DFT results

Crystal	Symmetry	System	Theory	Result
monoclinic Ge2Si5	Cm	neutral missing germanium atom (site 3 of 4), 42-atom cell, Ge-rich	MACE-MPA-0 (machine-learned potential)	formation enthalpy 2.43 eV
tetragonal RuNiAgAl2	I4mm	-	DFT (PBE)	electronic density of states near the Fermi level (within about 0.2 eV) 0.385 states/eV per atom